{"compound": "Al3PAs2", "space_group": "Imm2, orthorhombic", "system": "-1.5% biaxial strain in the (001) plane", "method": "PET-OMat-S (machine-learned potential)", "strain-induced change in total energy [meV atom⁻¹]": 3.644, "mean biaxial stress (tension positive) [GPa]": -1.744}
{"compound": "InSiTe3", "space_group": "P-31m", "system": "-2.4% uniaxial strain along [1-100], other dimensions held", "method": "rVV10", "strain-induced change in total energy [meV atom⁻¹]": 4.287, "uniaxial tensile stress (negative in compression) [GPa]": -1.839}
{"compound": "davemaoite (calcium metasilicate)", "space_group": "Pm-3m, cubic", "system": "-1% uniaxial strain along [001]", "method": "rigid-ion Morse (force field)", "strain-induced change in total energy [meV atom⁻¹]": 0.441, "uniaxial tensile stress (negative in compression) [GPa]": -1.470}
{"compound": "In2Ga2S3Se", "space_group": "R3m, rhombohedral", "system": "-1% biaxial strain in the (0001) plane", "method": "rVV10", "strain-induced change in total energy [meV atom⁻¹]": 1.535, "mean biaxial stress (tension positive) [GPa]": -0.973}